Simulation summary

With r2SCAN, we obtain for InTi (space group Pmma) an E_f of -0.18 eV atom⁻¹.
With PBEsol, we obtain for Hg5S2SeTe2 (space group R3m) a softest optical mode frequency at q = 0 (negative if unstable) of 16.00 cm-1.
Calculations on InCu4Ca (space group F-43m) with HSE06 yield a density of electronic states g(E) within roughly 0.2 eV on either side of the Fermi level of 0.391 states/eV per atom.
Calculations on Pb2SbI (space group R-3m) with r2SCAN yield a Hill shear modulus of 17.79 GPa, a Young's modulus (Voigt–Reuss–Hill average) of 45.22 GPa, a second-order elastic constant C11 of 59.69 GPa, a second-order elastic constant C12 of 18.84 GPa, a second-order elastic constant C13 of 23.46 GPa and a second-order elastic constant C33 of 46.06 GPa.
Calculations on ordered Mg0.5Cd0.5Se0.5S0.5 (space group P1) with WC yield a me* of 0.15 m0.
With r2SCAN, we obtain for Sc2Nb2SnGe (space group Imma) an average nearest-neighbor distance around Sn (CN = 9) of 2.900 Å.
With PBE0+SOC, we obtain for MnAl5 (space group Amm2) (remark: doubtful: the k-points may have missed a band edge, or a crossing of bands) a theoretical electronic band gap of 0.66 eV.
Calculations on CaPd2Sn (space group R-3m) with r2SCAN yield a softest optical mode frequency at q = 0 (negative if unstable) of 74.83 cm-1.
Calculations on PbZn3Te4 (space group P-43m) with HSE06 yield a softest optical mode frequency at q = 0 (negative if unstable) of 36.01 cm-1.
With PBEsol, we obtain for ordered Sc0.25Ga0.25Al0.5N (space group P2/m) a K0 of 238 GPa.
Calculations on Cd5STe4 (space group R3m) with HSE06 yield a volume of 33.3 Å^3/atom.
Calculations on ordered In0.4Ga0.6As0.8Sb0.2 (space group Cm) (with the lattice vectors of In2Al3As4Sb) with HSE06 yield a theoretical electronic band gap of 0.63 eV.
With rev-vdW-DF2, we obtain for α-iron disilicide ((001) biaxial strain, ε = -2.4%) (remark: without LO-TO splitting) a highest optical phonon frequency at Γ of 542 cm-1.
Calculations on ordered Zn1.5Cd0.5As2O7 (space group P1) with PBEsol (remark: doubtful: two programs disagree under PBEsol) yield a theoretical electronic band gap of 1.95 eV.
With PBEsol, we obtain for PtNiCo2La2As4 (space group C222) an average nearest-neighbor distance around Pt (CN = 4) of 2.471 Å.
With PBEsol, we obtain for Mn2CoGa (space group P4mm) (remark: doubtful) a longitudinal sound velocity vl (polycrystalline) of 6.045 km/s, a transverse wave speed cT in a polycrystalline solid of 3.380 km/s and a Debye characteristic temperature from elastic data of 498.3 K.
With HSE06, we obtain for GaSbTeO6 (space group P312) a volume of 15.6 Å^3/atom.
With LDA, we obtain for Fe2RuCoSr2Si4 (space group C222) (remark: doubtful: it includes the strain energy of another functional's geometry) an E_f of -0.57 eV atom⁻¹.
With HSE06, we obtain for Zn2BePbS4 (space group P3m1) a volume of 21.4 Å^3/atom.
With M05, we obtain for MgGeP2 (magnesium germanium phosphide) (space group P-4m2) a theoretical Eg (direct) of 1.862 eV. Measurements on MgGeP2 (sphalerite, F-43m) find a band gap of 2.0 eV.
With PBEsol, we obtain for CuLaS2 (space group P3m1) (pressurized to 2 GPa) (remark: without LO-TO splitting) a highest optical phonon frequency at Γ of 340 cm-1.
Calculations on ScBr2Cl (space group P1) with HSE06+D3(BJ) yield a theoretical Eg (direct) of 4.479 eV.
With TASK, we obtain for TiSc2SiC (space group P4/mmm) a density of electronic states g(E) within roughly 0.2 eV on either side of the Fermi level of 0.601 states/eV per atom.
Calculations on Nb2CN (space group Cmc21) with PET-OMAD-S (machine-learned potential) yield a volume of 11.0 Å^3/atom.